First-principles data

compound	symmetry	case	theory	remark	result
wurtzite ZnO (0001) slab model (space group P63mc, 6 cation layers, no substrate)	-	bare, faces named by its polarization as cut	HSE06 on r²SCAN+rVV10 geometries	not checked against measurements; the film left that phase as it relaxed, and what it became depends on the search	surface excess energy per unit area relative to the parent crystal, averaged over both sides 1.667 J m-2; energy referenced to the bulk hexagonal wurtzite (P63mc) crystal 313.4 meV per cation; vacuum-level shift on going from the negatively to the positively polarised face 0.00 eV
reaction Al(N(CH3)2)(Cp)* → Al(Cp)* + N(CH3)2* on Al-terminated RuAl(100)	-	-	optB88-vdW//rev-vdW-DF2	this method puts whole depositions too far uphill	energy of reaction with all species adsorbed separately 0.86 eV
CoAl	Pm-3m	free-standing 0.8 nm thick (110) film, 4 atomic layers, with 8.9 H atoms/nm² adsorbed in an ordered layer on the top face, 300 K, current along [001]	DFT-PBEsol	not checked against measurements	ballistic conductance per unit width 7.37 G₀/nm; ballistic conductance per unit cross-sectional area 0.715 ×10¹⁵ S/m²; ballistic conductance per unit area relative to bulk 1.47; relative conductivity σ/σ_bulk (constant-τ approximation, same τ for both) 1.07; ballistic conductance relative to the clean film along the same crystal direction 0.775
baddeleyite-type HfO2	-	Mo(i), most favourable atomic arrangement for each defect charge	DD-r²SCAN	the supercell may bias an open shell's anisotropy; not checked against measurements	dΔE_f/dε for (001) in-plane biaxial strain (positive in tension), q = +1, ε_F = 0 at the VBM -82 meV/%; linear coefficient of E_f(ε) for uniaxial stress in the [100] direction, ε > 0 in tension, charge state +1, ε_F at the VBM -93 meV/%